crystal; symmetry; system; method; result
cubic NbCoPb; F-43m; -; PBEsol; electron effective mass m* 1.35 mₑ
tetragonal BaCrS2 (001) surface; P4/nmm; 9.0-Å-thick slab; r²SCAN+rVV10; calculated E_gap 0.0 eV